{"compound": "rhombohedral Ba2Pd6InSi", "space_group": "R-3m, No. 166", "method": "DFT (r2SCAN)", "CIELAB lightness L*": 77, "a* coordinate in CIELAB color space": 0.00, "CIELAB b*": 0.00, "chroma in the CIE L*a*b* colour space": 0.00}
{"compound": "Cu4Zn4Ga", "space_group": "I4/mmm", "method": "DFT (r2SCAN)", "E_f [eV per atom]": -0.05}